With rev-vdW-DF2 on r2SCAN+rVV10 geometries, we obtain for one Ar atom in CaMgSi2O6 with an amorphous structure (at one cell's bottleneck, in a ring of 1 Ca, 2 Mg, 3 Si and 6 O atoms, centred 1.53 Å from the nearest atom of the undisturbed glass, closest contact Ar to O 2.50 Å) (remark: not checked against measurements; a learned potential made the glass; bonds of the glass change) a permeation barrier (highest point on the lowest-barrier path through the glass, relative to the free gas) of 3.62 eV and an activation energy for diffusion, from the most stable site to the top of the easiest path through the glass of 2.81 eV.

With rev-vdW-DF2, we obtain for the band of the P-H stretch of PH bonded to Ga, In and P (one mode per cell) at the reacting site before the step Zn(CH3)2(g) + H* → ZnCH3* + CH4(g) (at a surface P atom; with one H on each dimer) on H-terminated In0.5Ga0.5P(001) with 2×2 periodicity (lateral cell size 1.3 nm²) an average length of the bonds undergoing the stretching vibration of 1.427 Å.

Calculations on Cl on O's site next to Li on Ga's site in beta-Ga2O3 in C2/m (charge +1, spin 1, on the Ga site with 4 O at a mean 1.84 Å and the O site with 3 Ga at a mean 1.91 Å, about Cs symmetry, nucleus: Ga with 6 O at 1.93 to 2.07 Å, 1.99 Å from the atom with the most spin, mean of 2 alike) with HSE06 hybrid DFT (remark: the isotropic part lacks core polarization) yield an A_iso(⁶⁹Ga) of -29.0 MHz and a ⁶⁹Ga anisotropic hyperfine parameter b (A∥ = a + 2b) of -0.25 MHz.

With optB88-vdW//rev-vdW-DF2, we obtain for the reaction HCOOH* → COOH* + H* on Ru(0001) precovered with 1.3 hfac per nm² (1.59 nm² cell, hfac: hexafluoroacetylacetonate) (remark: the same calculation in rev-vdW-DF2 missed its lab check on clean surfaces' barriers; the clean surface's cell may differ in width) a transition-state energy relative to that on the clean surface, both referenced to the gas phase of -0.14 eV.

With HSE06 hybrid DFT, we obtain for Mn_Zr in monoclinic ZrO2 (charge +1, spin 2, about C1 symmetry, nucleus: O with 1 Mn at 1.87 Å and 2 Zr at 2.10 Å, 1.87 Å from the atom with the most spin) a ¹⁷O A-tensor eigenvalue of smallest magnitude of -1.33 MHz, an intermediate-magnitude principal value of the ¹⁷O hyperfine tensor of -7.04 MHz, a ¹⁷O A-tensor eigenvalue of largest magnitude of 8.05 MHz and a core-polarization contribution to the ¹⁷O isotropic hyperfine coupling constant of -0.56 MHz.

With PBE0-D3(BJ)/SMD//B3LYP-D4, we obtain for the aqueous-phase reaction of OH⁻ with SiF3-SiH2SiH3 (Si cluster model) that breaks the Si-Si bond (associative pathway, 3 additional explicit waters, etchant concentration 1 mol/L) (remark: this method missed its lab check) a ΔG_RC relative to isolated reactants (T = 25 °C) of 40.5 kJ/mol, a ΔG for forming the first intermediate, an adduct, from the separate reactants at 25 °C of 14.5 kJ/mol, a ΔG(IM2) relative to isolated reactants (adduct, T = 25 °C) of -65.8 kJ/mol, a G(TS3) − G(separated reactants), Si–Si breaks, 25 °C of -3.4 kJ/mol, a free energy of the third intermediate, with the bond cleaved and a new group attached to the centre, with respect to the isolated reactants at 25 °C of -21.8 kJ/mol and a fourth transition-state free energy with respect to infinitely separated reactants (2 hydrogen transfers, 25 °C) of -19.4 kJ/mol.

Calculations on a Ga atom (bonded to 1 H at 1.55 Å and 3 N at 1.98 to 1.99 Å; bonded to the added H; 0.7 Å into the Al0.25Ga0.75N from the interface at the metal face (0001) of Al0.25Ga0.75N) at interstitial H (charge -1; 0.9 Å into the amorphous Si3N4 from the interface at the metal face (0001) of Al0.25Ga0.75N) in a stack of Si3N4/Al0.25Ga0.75N (polar faces) with PBEsol ΔSCF on HSE06 geometries (remark: atoms' shifts narrowly missed their lab check; one small model of the interface; a bond of the stack has broken) yield a Ga 2p core-level shift relative to the mean binding energy inside defect-free Al0.25Ga0.75N of -0.75 eV, a Ga 2p binding energy shift due to initial-state effects, relative to the line averaged over the Al0.25Ga0.75N interior before the defect is introduced of -0.69 eV and a Ga 2p final-state shift vs. the average peak position in the interior of the pristine Al0.25Ga0.75N of -0.06 eV.

With r2SCAN+rVV10//rev-vdW-DF2, we obtain for the reaction HCOOH* → CHOH* + O* on Rh(211) precovered with 1.7 (Cp) per nm² (1.78 nm² cell) (remark: the same calculation in rev-vdW-DF2 missed its lab check on clean surfaces' barriers; the barrier may be too high, as the path starts above the reactants' lowest state; the search may have missed a lower arrangement of the layer; any barrier to entering the layer is left out; the slab's lower magnetic state isn't used) an E_a,app (from the gas-phase reactant) of -0.11 eV.

With r2SCAN+rVV10, we obtain for substitutional Gd_Hf defect at the (110) 180° domain wall of Pca2_1 Hf0.5Zr0.5O2 (tetragonal component reversed, polar layers kept in register, c-axis alternation of cation planes, charge -1, site (0, 0, 0) in fractional coordinates of the non-polar parent cell, 74 Å² of wall for each defect, switching path with O crossing the cation plane) (remark: not checked against measurements; depends on the cell's width) a ΔE‡ for motion of the undefected domain wall, same area of wall of 0.245 eV.

With HISS + transition-state theory with a kT/h prefactor, we obtain for an O vacancy close to the o-HfO2(100)/a-SiO2 heterointerface (1.8 Å into the orthorhombic HfO2 from interface 1, total charge 0, reaction: the O vacancy + H2 → 2 H on its cations) (remark: one path at one site in one model; an end point may not be fully relaxed; more than one step, with one saddle converged; not checked against measurements) a common logarithm of the forward rate coefficient in s⁻¹, with zero-point correction, at 125 °C of 5.9 and a common logarithm of the forward rate coefficient in s⁻¹, with zero-point correction, at 400 °C of 9.0.

Calculations on an ordered monolayer of the sulfonic acid C6H6O3S (R-SO3H → RSO3* + H*, R = phenyl, H* on a surface anion) on bare hexagonal La2O3(0001) (3.74 molecules per nm², 2 per cell) with optB88-vdW on rev-vdW-DF2 geometries (remark: this kind of calculation missed its lab check; such changes were mostly too negative; includes a rearrangement of the surface) yield a vacuum level shift ΔE_vac on coating, excluding band bending of -1.03 eV.

Calculations on the band of the O-H stretch of hydrogen-bonded OH bonded to two Al (the lower in wavenumber of 2 such; one mode per cell) at the reacting site after the step O-H* + HfCl4 → O-HfCl3* + HCl on amorphous Al2O3 with 7.2 OH/nm² (lateral cell size 1.1 nm²) with r2SCAN+rVV10 (remark: such values missed their lab check in r2SCAN+rVV10; one small patch, and a learned potential made the glass; other bonds also changed, which the equation doesn't show; the product may have lower forms; rough for a hydrogen-bonded group) yield a 0→1 transition wavenumber (Morse oscillator estimate) of 2688 cm⁻¹.

With r2SCAN on r2SCAN+rVV10 geometries, we obtain for a surface Hf atom (bonded to 6 O, and to F of the adsorbate; 2.0 Å below the adsorbate-free surface's top heavy atom; one of 2 alike) beside intact adsorbed MoF6 on hydroxylated monoclinic (-111) HfO2 with surface densities of 2.3 × 10¹⁴ cm⁻² terminal OH, 2.3 × 10¹⁴ cm⁻² bridging OH and 2.3 × 10¹⁴ cm⁻² H2O (coverage = 0.76/nm2) (remark: a bond of the surface opens) a net Bader charge of the hafnium atom in the ground state of 2.68 e, a q_Bader(Hf) with the core hole (hole charge included) of 2.85 e and a max–min spread in initial-state Hf 4f7/2 chemical shifts among like atoms of 0.06 eV.

Calculations on F-43m GaSb with [Ge_Ga] = 1.1×10²¹ cm⁻³ (6.25% of Ga sites) (ordered neutral dopants, r2SCAN+rVV10 lattice parameters of the pristine host, spin-orbit coupling neglected) with r2SCAN meta-GGA (remark: not checked against measurements) yield a L-valley offset from the conduction band edge in the undoped material of 0.195 eV, a doping-induced change in the conduction valley offset E_L − E_c of 0.130 eV, an undoped-host conduction valley offset from the CBM at 0.81 along Γ→X of 0.559 eV and a doping-induced shift of the conduction band valley at 0.81 of the way from Γ to X relative to the band edge of 0.074 eV.

Calculations on the reaction BH3* + Cl* → BH2* + HCl* on the W(110) surface with optB88-vdW//rev-vdW-DF2 (remark: not checked against measurements) yield an energy of reaction with all species adsorbed separately of 2.13 eV.

With r2SCAN meta-GGA, we obtain for interstitial S (S_i) diffusion in Ti in P6_3/mmc, #194 (2D migration within the (001) plane, highest saddle point, S with 6 Ti neighbours, host Ti relaxed off-site) a nearest S–Ti separation of 2.24 Å, a distance from S to the nearest ideal Ti lattice site (vacant) of 1.44 Å and a S jump distance of 1.68 Å.

With optB88-vdW//rev-vdW-DF2, we obtain for the reaction SiH2Cl2* → SiHCl2* + H* on Si-terminated IrSi(011) (axes b < a < c) precovered with 4.4 PF3 per nm² (simulation cell of 1.57 nm² in the surface plane) (remark: the same calculation in rev-vdW-DF2 missed its lab check on clean surfaces' barriers) an activation barrier relative to the adsorbed reactant of 0.68 eV, a reverse barrier height, E_b,rev, from products at infinite separation on the surface of 0.63 eV, an E_a,app (from the gas-phase reactant) of 0.22 eV and a transition-state energy relative to that on the clean surface, both referenced to the gas phase of 0.61 eV.

Calculations on the reaction W-O + HBr → W-Br + H-O of one molecule with one W-O bond in WO3 with an amorphous structure (local geometry of one site selected for a low transition state: W–O 2.02 Å, W–O–W 145°, 5 O nearest neighbours at the attacked W, 2 W at the leaving O) with PBE0-D3(BJ) on r2SCAN+rVV10 geometries (remark: a learned potential made the glass; its cells are open ones, with large voids; the molecule splits at another bond first; the attacked bond doesn't fully break) yield a computed Γ-point band gap of the product supercell of 3.35 eV.

Calculations on P_i in distorted-rutile NbO2 in I4_1/a, #88 with HSE06 hybrid DFT (remark: this charge state isn't settled) yield a d_min(P–O), q = +7 of 1.65 Å.

Calculations on Cr at a Σ3(110) twist GB in bcc Mo (replacing Mo at the most open boundary site, coverage of one solute atom per 0.84 nm²) with r2SCAN meta-GGA (remark: this method missed its lab check) yield a dopant or impurity segregation energy, bulk Mo substitutional site as zero (negative if trapped) of 0.03 eV.

With RPBE-D3//r2SCAN+rVV10, we obtain for Pt(MeCp)Me3 adsorbed on fluorinated bixbyite In2O3(111), with 3.4 bridging F per nm² (adsorbed without dissociation, 0.56/nm²) (remark: not checked against measurements) an adsorption energy (negative if bound) of -0.99 eV.

Calculations on a single Mn atom inserted into an organosilicate glass network (SiCOH) with a 2:3 ratio of methyl groups to Si atoms (q = +1 e, Fermi level in mid-gap, arithmetic mean over the global-minimum sites of the cells) with r2SCAN meta-GGA (remark: not checked against measurements; the glass is a bond-switching model) yield a formation energy in the Mn-rich limit (bulk Mn reference) of 2.27 eV and an E_sol vs. isolated Mn atom of -0.96 eV.

With r2SCAN meta-GGA, we obtain for Na_Ga in wurtzite GaN in P6_3mc, #186 (charge -2, C3v symmetry, local vibrational mode: the 6th highest of 7, mostly of atoms other than the defect's Na, in a phonon gap) a fractional contribution to the mode's kinetic energy from the largest contributor of 3 nitrogen atoms 2.19 Å from the defect's sodium of 0.26, a fractional contribution to the mode's kinetic energy from the 2nd largest contributor of 3 nitrogen atoms 2.19 Å from the defect's sodium of 0.22, a proportion of the vibrational mode's kinetic energy carried by an N neighbour 2.19 Å away from the Na of the defect (3rd greatest share of 3 such neighbours) of 0.21 and a squared amplitude of the normalised mass-weighted eigenvector on one N atom at a distance of 2.20 Å from the defect Na of 0.06.

With r2SCAN meta-GGA, we obtain for substitutional hafnium (Hf_In) near the interface in an amorphous HfO2-on-In2O3 stack, both layers amorphous (3.0 Å into the amorphous In2O3 from interface 1, at a site bonded to 6 O, Fermi level at the VBM of amorphous In2O3, against hcp Hf and tetragonal In) (remark: one site in one model; not checked against measurements) a formation energy for a defect charge of +2 of -7.39 eV and a formation energy for a defect charge of +1 of -7.62 eV.

Calculations on a V_N–F pair near the Si3N4/GaN heterointerface on the polar faces (GaN(0001)/a-Si3N4, Ga face, interface 1, distance 5.1 Å into a-Si3N4) with r2SCAN meta-GGA (remark: one site in one model; includes a wider rearrangement of the stack; the carrier is trapped on other atoms nearby; not checked against measurements) yield a fluorine binding energy (positive when bound, relative to the free atom) for a charge-conserving reaction at q = +2 of 5.16 eV.

With rev-vdW-DF2, we obtain for SiHCl3/RhSi(011) (MnP-type, b < a < c setting, Si-terminated) with 10.1 F/nm² preadsorbed (simulation cell of 1.58 nm² in the surface plane) (remark: this method missed its lab check on clean surfaces; the surface itself rearranges; the layer rearranges into a lower form than its reference; may include a further rebuilding of the surface; it binds differently on the clean surface) a change in adsorption energy relative to the clean surface (positive = weaker binding) of 0.06 eV.

With r2SCAN+rVV10, we obtain for the etch step (*Si)2(*SiH)Si• + BCl3(g) → (*Si)2(*SiH)SiCl + BCl2(g) (the dangling bond taking Cl from BCl3) on Si(100)-(2×1), with one H on each dimer atom (1.18 nm² cell) (remark: this method missed its lab check on barriers; semilocal DFT tends to lower or remove radicals' barriers) a barrier height ΔE‡ above the adsorbed pre-reaction complex of 1.12 eV, a transition-state energy relative to the separated reactants of 0.60 eV, a reverse barrier from the adsorbed products of 0.04 eV and a max(E_later − E_earlier) over all pairs of states on the reaction pathway, desorption included of 1.30 eV.

Calculations on the gas-phase abstraction Ni(EtCp)2 + OH → Ni(cyclo[C(CH2CH2)CHCHCHCH])(EtCp) + H2O with ωB97X-D3(BJ) yield a Δ_rS(298 K, 1 bar) of -16.5 J/(mol K) and a ΔZPVE from reactants to products of 1.5 kJ/mol.

With PBE0-D3(BJ)/SMD//B3LYP-D4, we obtain for the aqueous cleavage of the Si-C bond of Si(OH)F2-CH2SiH3 (a cluster model of SiC or SiCO) by F⁻ with NH4⁺ (3 further explicit waters, etchant at 1 mol/L, its parts already together, associative path) (remark: this method missed its lab check) a ΔG_RC relative to isolated reactants (T = 25 °C) of 10.0 kJ/mol, a ΔG‡(TS1) vs. separated reactants (Si–F formation, 25 °C) of 24.7 kJ/mol, a ΔG of the adduct intermediate with respect to the separate reactants at 25 °C of 9.2 kJ/mol, a relative free energy of the second TS (reference: separated reactants), Si–O bond forming and Si–C bond breaking with transfer of H, 25 °C of 137.3 kJ/mol and a G_rel of the product complex (25 °C, reference: infinitely separated reactants) of -81.2 kJ/mol.

With RPBE ΔSCF on r2SCAN+rVV10 geometries, we obtain for a C atom (bonded to 2 H, N and C; one of 4 alike) of intact adsorbed Hf(NEtMe)4 on Cu(111) (clean surface) (coverage = 0.67/nm2) (remark: not checked against measurements) a core-level C 1s binding-energy shift (relative to C bonded to 2 H, N and C in gaseous Hf(NEtMe)4, after adding the adsorbate-free surface's work function) of -0.54 eV.

Calculations on an In atom (with a share of the trapped electrons; neighbours O at 2.12, 2.17, 2.19 and 2.29 Å; nearest metal In at 2.88 Å; 2.2 Å from the defect) at an O vacancy holding one H (charge -1; as H on metal; the missing O was bonded to 2 In and 1 Zn; nearest metals Zn at 1.9 Å, In at 2.1 Å, In at 2.2 Å, Zn at 2.6 Å and Zn at 2.9 Å) in In-Zn-O in the amorphous phase (In:Zn at. ratio 1:3) with r2SCAN meta-GGA (remark: a learned potential made the glass; it may ionize in a larger cell; metals trap two of the electrons, and in HSE06 such forms are almost never as stable as charge +1) yield a change in atomic-sphere s occupancy Δn_s (same atom, with the defect minus without) of 0.10.

Calculations on a Zn atom (neighbours O at 1.97, 2.01 and 2.03 Å; H at 1.67 Å; nearest metal Zn at 2.67 Å; 1.67 Å from the defect) at an O vacancy holding one H (charge +1; as H on metal; the missing O was bonded to 4 Zn; nearest metals Zn at 1.9 Å, Zn at 2.0 Å, Zn at 2.2 Å, Zn at 2.3 Å and Zn at 2.7 Å) in In-Zn-O in the amorphous phase (In:Zn at. ratio 1:5) with r2SCAN meta-GGA (remark: not checked against measurements; a learned potential made the glass; without the cell's charged background, about 0.2 eV higher per unit of positive charge; with the core hole its sign may differ) yield an initial-state ΔBE(Zn 1s) vs. the Zn mean in the defect-free film of 0.68 eV and an initial-state Zn 1s core-level shift (CLS) from the same atom's binding energy in the pristine structure of 0.67 eV.